With HISS, we obtain for substitutional N on an O site near the amorphous HfO$_{2}$/amorphous SiO$_{2}$ interface (0.7 Å from interface 1 in a-HfO$_{2}$, coordinated by 1 Hf and 1 Si) (remark: one site in one model; the same calculation in HSE06 missed its lab check) a trap energy E$_{T}$ − E$_{V}$ for the +1/-1 transition, with respect to the a-HfO$_{2}$ valence band of 2.15 eV.